Computed values

## 2D GeSe (monolayer, SnS prototype), +4% in-plane biaxial strain, relaxed starting from a polar phase
PBEsol results
remark: not checked against measurements
lattice parameter (armchair): 4.233 Å
lattice parameter in the zigzag direction: 4.101 Å
distance between the top and bottom atomic planes: 2.55 Å
off-center displacement of the metal ions along the armchair axis: 0.380 Å
in-plane 2D polarization: 328 pC/m
mean effective charge of a metal cation over its polar off-centre shift: 4.7 e